Calculated properties

When cubic Mg7Sn (space group Fm-3m) is calculated with DFT (r2SCAN), the density of states within about 0.2 eV of the Fermi level is 0.360 states/eV per atom.
We ran TPSS on Pt2In (space group P63/mmc) (+2% biaxial strain in the (0001) plane) and found that its density of states within about 0.2 eV of the Fermi level is 0.378 states/eV per atom.
When LiZr3O6 (space group Cm) is calculated with MS-B86bl, the density of states within about 0.2 eV of the Fermi level is 0.343 states/eV per atom.
When In4SbSe3 (space group I4/mmm) (-1% biaxial strain in the (001) plane) is calculated with DFT (LDA), the density of states within about 0.2 eV of the Fermi level is 0.373 states/eV per atom.
We ran DFT (PBEsol) on rhombohedral CoNiGe2Si2 (space group R3m) (+2% biaxial strain parallel to (0001)) and found that its density of states within about 0.2 eV of the Fermi level is 0.254 states/eV per atom, its energy relative to the unstrained cell is 8.854 meV/atom and its mean in-plane stress, positive in tension is 5.117 GPa.
We ran mBEEF on alpha-Sr2VO4 (space group I4/mmm) (+1.5% biaxial strain parallel to (001)) and found that its density of states within about 0.2 eV of the Fermi level is 0.373 states/eV per atom, its spin polarisation near the Fermi level is 99.96 % and its largest spin moment on one atom is 1.056 μB.
We ran vdW-DF-cx on monoclinic PdNb2Se6 (space group C2/m) and found that its density of states within about 0.2 eV of the Fermi level is 0.546 states/eV per atom.
We ran AM05 on D022 NbNi3 (+2% axial strain in the [001] direction) and found that its density of states within about 0.2 eV of the Fermi level is 0.430 states/eV per atom and its mean Fermi velocity is 3.913 10⁵ m/s.